Simulation summary

crystal & symmetry & system & functional & remark & result \\
\hline
hexagonal tantalum nitride TaN & P-6m2 & WC-type structure, in shear on (0001) along [1-100], other stresses relaxed & r2SCAN & - & d$_{min}$(Ta–N) at peak stress (neighbor pairs of the unstrained lattice) 2.12 Å; length of the longest original Ta–N bond at the stress maximum 2.53 Å \\
amorphous multicomponent oxide with In, Ga and Zn cations in a mole ratio of 1:1:4 & - & Ga atom (bonded to 4 O; 3.92 Å from the defect) at an O vacancy (charge 0; the missing O was bonded to 1 In, 1 Ga and 1 Zn; nearest metals Ga at 1.4 Å, In at 1.8 Å, Zn at 2.5 Å, In at 3.5 Å and In at 3.5 Å) & r2SCAN & such values missed their lab check; a learned potential made the glass; the sign means little, as η is near 1 & gallium-71 quadrupolar coupling C_Q 12.0 MHz; quadrupolar asymmetry parameter η$_{Q}$ 0.92 \\
the gas-phase ion-pair formation e⁻ + RuCl(NH2) → RuCl⁺ + NH2⁻ + e⁻ & - & - & r2SCAN-D4//ωB97X-D3(BJ) & not checked against measurements & minimum energy thermochemically required for the reaction at 0 K 10.71 eV \\
rearranged fluorinated m-HfO$_{2}$(-111) with surface F, after 3.1 O/nm² are each replaced by 2 F & - & reaction O(surface) + F2(g) → 2 F(surface) + 1/2 O2(g), 1.31 nm² cell & r2SCAN+rVV10 & not checked against measurements; a rebuilt layer, which a real surface needn't reach & avg. reaction energy, zero to current coverage -4.52 eV \\
cubic cobalt silicide CoSi & P2$_{1}$3 & freestanding 2.41-nm-thick (100)-oriented thin film, 44 atomic layers, both faces Co/Si-terminated and cut 0.87 Å above the next Co/Si layer, 300 K, current along the more conductive in-plane <100> axis, by projection on atomic spheres & r2SCAN & magnetic here, unlike the bulk, perhaps spuriously; functionals differ widely on its moments & proportion of the total ballistic conductance G$_{bal}$ in atomic plane 1 from the top (a plane of cobalt) 3.3 %; proportion of the total ballistic conductance G$_{bal}$ in atomic plane 2 from the top (a plane of silicon) 0.7 %; proportion of the total ballistic conductance G$_{bal}$ in atomic plane 3 from the top (a plane of silicon) 1.0 %; proportion of the total ballistic conductance G$_{bal}$ in atomic plane 4 from the top (a plane of cobalt) 7.2 %; proportion of the total ballistic conductance G$_{bal}$ in atomic plane 5 from the top (a plane of cobalt) 4.0 %; proportion of the total ballistic conductance G$_{bal}$ in atomic plane 6 from the top (a plane of silicon) 0.3 % \\
CrO$_{2}$ + O channel of gas-phase CrO$_{3}$ dissociation & - & - & ωB97M-V//ωB97X-D3(BJ) & not checked against measurements; unsure, as CCSD(T) disagrees; the double hybrid and the other functionals disagree & bond dissociation energy at 0 K 3.91 eV \\
Sc_Al–O_N complex at the 180° domain wall lying in the (10-10) plane of wurtzite AlN & - & the zigzag inversion boundary IDB*, charge +1, defect at (0.333, 0.667, 0) and (-0.333, 0.333, 0) of the non-polar parent's cell, one defect per 93 Å² of wall, wall moving held flat & r2SCAN on r2SCAN+rVV10 geometries & not checked against measurements; uncorrected for its images' field, which can attract the wall & E$_{a}$ for domain-wall motion past the defect (overall, easy direction) 3.309 eV; ΔE$_{barrier}$ for the DW to pass the defect, overall, harder direction 3.344 eV \\
2,2,6,6-tetramethyl-3,5-heptanedione (enol) adsorbed on α-cristobalite SiO2(101) with 2.4 OSiMe3 and 2.4 OH per nm² & - & coverage 0.61 per nm², intact & rev-vdW-DF2//r2SCAN+rVV10 & not checked against measurements; one of several forms of this termination & adsorbate binding energy E$_{b}$ (more negative = stronger binding) -0.72 eV \\
amorphous Si3N4 with 4.3 NH2 and 4.3 NH per nm² & - & pyridine adsorbed, 1.16 nm² cell & transition-state theory on optB88-vdW//r2SCAN+rVV10 & not checked against measurements; one patch of a glass that a learned potential made; the slab has a lower form & Arrhenius E$_{des}$ for intact molecular desorption at 250 °C 0.63 eV; 150 °C rate constant for desorption as the intact molecule, as log10(k/s⁻¹) 9.5; 250 °C rate constant for desorption as the intact molecule, as log10(k/s⁻¹) 10.9; 350 °C rate constant for desorption as the intact molecule, as log10(k/s⁻¹) 11.9; 450 °C rate constant for desorption as the intact molecule, as log10(k/s⁻¹) 12.6 \\
amorphous multicomponent oxide with In, Ga and Zn cations in a mole ratio of 2:1:2 & - & O atom (bonded to 1 In, 1 Ga and 1 Zn at 1.88 to 2.09 Å), defect-free, quenched sample 2 & HSE06 on r2SCAN geometries & such values missed their lab check; a learned potential made the glass & nuclear quadrupole coupling constant C_Q of ¹⁷O 4.88 MHz \\
4H-SiC & P6$_{3}$mc & Pt interstitial defect ($\mathrm{Pt_{i}}$) & G₀W₀@r2SCAN + r2SCAN relaxation energies & a lower state may be missing; spin-orbit coupling matters here, and is left out; less sure for a partly filled d or f shell; the host's gap may be too narrow; not converged with the cell's size; not checked against measurements & E(2+/+) - E$_{VBM}$ 0.86 eV; E(+/0) - E$_{VBM}$ 1.15 eV \\
InGaZnO4 & P2/m & Ga on Zn's site next to interstitial O, Ga and Zn ordered in rows, charge -1, C1 symmetry & r2SCAN & further local modes may be missing & mean O–Ga distance (defect O to 2 Ga neighbours) 1.811 Å; total spin magnetic moment 0 μB \\
hydroxylated monoclinic ZrO2(-111), with 4.5 bridging OH per nm² & - & reaction O-Zr(C5H5)(NMe2)2* + O3 → O-Zr(NMe2)2(C5H5O3)* (oxidant's insertion; following O-H* + ZrCp(NMe2)3 → O-Zr(C5H5)(NMe2)2* + HNMe2; the grafted Zr is bonded to two O of the surface), 1.33 nm² cell & rev-vdW-DF2//r2SCAN+rVV10 & not checked against measurements; a higher saddle may lie on the way; an electron probably moves on adsorption; one determinant describes ozone poorly; the surface has already gained unpaired spins & transition-state energy relative to the adsorbed state 1.10 eV \\
the gas-phase dissociative electron attachment e⁻ + SiF4(NHMe2) → SiF4⁻ + HNMe2 & - & - & ωB97M-V//ωB97X-D3(BJ) & not checked against measurements & minimum energy thermochemically required for the reaction at 0 K 0.91 eV \\
(Al,Ta)-codoped Hf$_{0.5}$Zr$_{0.5}$O$_{2}$ in the non-polar Pbcn phase, with Al on 3.12% and Ta on 3.12% of cation sites & - & stress-free, one quasi-random Hf15Zr15AlTaO64 cell & r2SCAN+rVV10 & - & effective number of nearest neighbors of Ta 5.8; average bond length of Ta 1.983 Å; effective number of nearest neighbors of O 2.9; average bond length of O 2.077 Å \\
amorphous multicomponent oxide with In, Ga and Zn cations in a mole ratio of 3:1:2 & - & O atom (neighbours In at 2.05 Å (which has 5 O), In at 2.08 Å (5 O), In at 2.20 Å (6 O); 2.98 Å from the defect) at an O vacancy (charge +2; the missing O was bonded to 1 In, 1 Ga and 2 Zn; nearest metals Zn at 2.0 Å, Zn at 2.3 Å, In at 2.6 Å, Ga at 2.6 Å and In at 3.3 Å) & HSE06 ΔSCF on r2SCAN geometries & not checked against measurements; a learned potential made the glass; without the cell's charged background, about 0.2 eV higher per unit of positive charge & ΔE$_{B}$(O 1s) with respect to the pristine-film O average -0.46 eV \\